DFT results

MnSn4Se5 (No. 79) by r²SCAN → theoretical density 5.793 g/cm³, average nearest-neighbor distance 2.763 angstrom, cell length a 9.370 angstrom, lattice parameter c 6.038 angstrom, mean nearest-neighbour (NN) distance of selenium for a coordination number of 6 2.992 angstrom
Y2ZnGeN4 (Pm), As substituting for N (next to 2 Ge), 1 in 16 by r²SCAN+D3(BJ)-ATM → substitution energy -1.5 eV
Au2N4TeSe (No. 1) by HSE06+D3(BJ) → electron effective mass 0.74 mₑ
Be2Cd2STe3 (No. 25) by MACE-MPA-0 (machine-learned potential) → atomic volume 27 Å³ per atom